With DFT-PBE, we obtain for ScGaAlN$_{3}$ (P3m1) a second-order elastic constant C$_{13}$ of 81.73 GPa, a second-order elastic constant C$_{33}$ of 480.5 GPa, a second-order elastic constant C$_{44}$ of 106.0 GPa, a VRH Poisson's ratio of 0.250, a longitudinal acoustic velocity (polycrystalline average) of 8.690 km s⁻¹ and a transverse elastic wave velocity in the polycrystal of 5.018 km s⁻¹.